First-principles data

| Compound | Space group | Case | Functional | Remark | Result |
|---|---|---|---|---|---|
| rutile titanium dioxide | P4_2/mnm, #136 | Ag substituting for Ti, charge 0, spin 1/2, about D2h symmetry, nucleus: Ti with 6 O at 1.90 to 2.01 Å, 3.6 Å from the atom with the most spin, mean of 4 alike | DD-PBE0 on HSE06 geometries | hardly checked against measurements for such a metal; this charge is never the stable one | ⁴⁷Ti isotropic hyperfine coupling constant -0.07 MHz; ⁴⁷Ti anisotropic hyperfine coupling b (A∥ = a + 2b) -0.67 MHz |
| m-hafnium oxide | - | Lu substituting for Hf next to Ti substituting for Hf, charge 0, spin 1/2, about C1 symmetry, nucleus: Ti with 7 O at 1.82 to 2.24 Å, part of the defect, 2.08 Å from the atom with the most spin | DD-PBE0 on HSE06 geometries | transition-metal guests' couplings missed their lab check; much of the isotropic part may be the PAW potential's error; the orbital term is left out, and may be large | ⁴⁷Ti isotropic hyperfine coupling constant 3.15 MHz |